crystal & method & remark & result \\
\hline
tetragonal PbTiO3(100) with a KCl(100) overlayer & r²SCAN+rVV10 & - & interface separation energy 0.41 J/m2; minimum distance across the interface d_min 2.59 Å; interface dipole barrier -0.50 eV \\
YF3(010) grown on hexagonal BN(0001) & r²SCAN+rVV10 with HSE06 band edges & - & valence band offset (YF3 relative to BN) -4.12 eV; conduction band offset (YF3 relative to BN) 0.68 eV \\
P-3m1 Ag2F(01-11) on I41/amd HfSiO4(100) & r²SCAN+rVV10 & - & minimum distance across the interface d_min 2.04 Å; interface dipole barrier -0.73 eV \\
FeP2(101) with a NdOBr(001) overlayer & r²SCAN+rVV10 & - & interface separation energy 0.34 J/m2; minimum distance across the interface d_min 3.06 Å; interface dipole barrier -0.49 eV \\
AlN(10-10) with an YB4(110) overlayer & r²SCAN+rVV10 & this method failed a lab check: work of separation & interface separation energy 2.43 J/m2 \\
AlInAs2(100) [zincblende (110)] grown on ZrS3(001) & r²SCAN+rVV10 with HSE06 band edges & - & valence band offset (AlInAs2 relative to ZrS3) 1.35 eV; conduction band offset (AlInAs2 relative to ZrS3) 0.78 eV \\
CaPtF6(11-20) with a Nb(100) overlayer & r²SCAN+rVV10 & this method failed a lab check: work of separation & interface separation energy 5.44 J/m2 \\
solid solution of cadmium in molybdenum at a temperature of 500 K & r2SCAN meta-GGA & - & ΔG_seg at grain boundaries -1.080 eV; solute segregation energy at the strongest trapping site -1.272 eV; solute misfit volume 3.025 Å^3 \\
film of Mo(110) on Ga2O3(100) (β-gallia structure) & r²SCAN+rVV10 & - & separation between the metal and substrate slabs 1.43 Å \\
interface between ZrNi3 and AlN(000-1) & r²SCAN with HSE06 band edges & this method failed its lab check & n-type Schottky barrier 2.37 eV; p-type Schottky barrier 3.24 eV \\
P63/mmc Zr3Al3C5(0001) on Fm-3m CrN(100) & r²SCAN+rVV10 with HSE06 band edges & this method failed a lab check: a barrier's change between two metals on one substrate & n-type Schottky barrier 0.25 eV; p-type Schottky barrier 1.37 eV \\
La10Si8O3(10-10) with a Ta2Te3(20-1) overlayer & r²SCAN+rVV10 & - & interface separation energy 1.12 J/m2; minimum distance across the interface d_min 2.96 Å; contact potential difference Φ(Ta2Te3) − Φ(La10Si8O3) 2.46 eV \\
interface between MoRh3 and diamond(100) & r2SCAN meta-GGA & - & interface energy per unit area 3.51 J/m2 \\
a-HfSiO4–crystalline Nb3W interface, with 7 interfacial O atoms per nm² & r²SCAN with HSE06 band edges & a learned potential made the glass; doubtful & p-type Schottky barrier 3.986 eV \\
interface between Tb and AlN(0001) & r²SCAN with HSE06 band edges & this method failed its lab check; 4f levels left out & n-type Schottky barrier 1.36 eV; p-type Schottky barrier 4.25 eV \\
I41/a SrMoO4(112) on Immm Rb2PtS2(001) & r²SCAN+rVV10 with HSE06 band edges & - & valence band offset (SrMoO4 relative to Rb2PtS2) -4.38 eV; conduction band offset (SrMoO4 relative to Rb2PtS2) -1.61 eV \\
Ba3P2O8(0001) contacted by Hf3Si2(110) & r²SCAN+rVV10 with HSE06 band edges & this method failed a lab check: a barrier's change between two metals on one substrate & n-type Schottky barrier 2.33 eV; p-type Schottky barrier 4.73 eV \\
SiGe(110) contacted by LaSe(100) & r²SCAN+rVV10 with HSE06 band edges & this method failed a lab check: a barrier's change between two metals on one substrate & n-type Schottky barrier 1.01 eV; p-type Schottky barrier 0.00 eV \\
La2GeI2(0001) with a MoO3(100) overlayer & r²SCAN+rVV10 & - & interface separation energy 0.24 J/m2; minimum distance across the interface d_min 3.25 Å; interface dipole barrier 1.73 eV \\
a-B0.7Nb0.3O1.8/4H-SiC interface & r²SCAN with hybrid band edges & a learned potential made the glass & hole tunneling barrier 2.834 eV \\
Bi2Te3(0001) with a Pm(0001) overlayer & r²SCAN+rVV10 & this method failed a lab check: work of separation & interface separation energy 1.77 J/m2 \\
interface between Mo and ZnS(110) & r2SCAN meta-GGA & - & interface energy per unit area 1.21 J/m2 \\
In0.625Al0.375As0.625Sb0.375/In0.0625Ga0.9375As0.0625Sb0.9375 on GaSb(001) & HSE06+SOC & - & conduction band offset (In0.0625Ga0.9375As0.0625Sb0.9375 relative to In0.625Al0.375As0.625Sb0.375) 0.156 eV; valence band offset (In0.625Al0.375As0.625Sb0.375 relative to In0.0625Ga0.9375As0.0625Sb0.9375) -0.481 eV; calculated bandgap of In0.625Al0.375As0.625Sb0.375 0.775 eV; calculated bandgap of In0.0625Ga0.9375As0.0625Sb0.9375 0.451 eV \\
Sb2S3(100) with a Cu(111) overlayer & r²SCAN+rVV10 & - & minimum distance across the interface d_min 2.20 Å; interface dipole barrier 0.42 eV \\